At the GGA-PBEsol level, Cl_C in diamond (carbon) (charge +2, 1 unpaired electron) (remark: from a small supercell, whose images affect the defect strongly; the force constants are rough) shows a spring constant along the Cl–C axis for each of the 3 nearest C atoms of 8.7 eV/Å² and a Cl–C stretching force constant for the 4th nearest C atom of 10.7 eV/Å².